ordered PbS0.5Se0.5 [P4/nmm] | r2SCAN | cell length a: 4.297 Å | c-axis lattice parameter: 12.17 Å | crystal density: 7.762 g/cm³ | mean distance to the closest neighbouring atom: 2.991 Å
HfMoO5 [I4mm] | PBEsol | cell length a: 5.255 Å | c-axis lattice parameter: 9.618 Å | crystal density: 4.432 g/cm³ | mean distance to the closest neighbouring atom: 1.855 Å
RuCuAl4 [I422], uniaxially strained by +1% along [110] | PBE | cell length a: 6.019 Å | c-axis lattice parameter: 5.161 Å | crystal density: 4.842 g/cm³ | mean distance to the closest neighbouring atom: 2.572 Å | min. Cu–1NN distance: 2.566 Å | maximum first-shell bond length around copper: 2.583 Å
TiGeSi [P2], at 12 GPa | PBE | cell length a: 4.791 Å | b-axis length: 8.196 Å | c-axis lattice parameter: 4.894 Å | crystal density: 5.887 g/cm³ | mean distance to the closest neighbouring atom: 2.536 Å | min. Si–1NN distance: 2.528 Å
BaSrTi2O6 [R3m], ε_biax = -1% in the (0001) plane | PBEsol | cell length a: 5.528 Å | c-axis lattice parameter: 13.78 Å | crystal density: 5.693 g/cm³ | mean distance to the closest neighbouring atom: 2.066 Å | min. Ti–1NN distance: 1.900 Å | maximum first-shell bond length around titanium: 2.037 Å
β-P4S5, uniaxially strained by -0.75% along [001] | r2SCAN+D3(BJ) | cell length a: 6.349 Å | b-axis length: 10.88 Å | c-axis lattice parameter: 6.548 Å | crystal density: 2.313 g/cm³ | mean distance to the closest neighbouring atom: 2.107 Å | min. S–1NN distance: 2.101 Å; vs observed: unstrained P4S5 (β, P21/m): density = 2.26 g/cm³ (single crystal, X-ray density, X-ray diffraction)
CdCuO2 [P3m1], uniaxially strained by +0.8% along [0001] | PBEsol | cell length a: 3.329 Å | c-axis lattice parameter: 11.27 Å | crystal density: 6.383 g/cm³ | mean distance to the closest neighbouring atom: 2.023 Å | min. O–1NN distance: 1.910 Å | maximum first-shell bond length around oxygen: 2.201 Å
TiTa2Nb5C4 [P3m1] | PBEsol | cell length a: 3.093 Å | c-axis lattice parameter: 19.70 Å | crystal density: 9.384 g/cm³ | mean distance to the closest neighbouring atom: 2.170 Å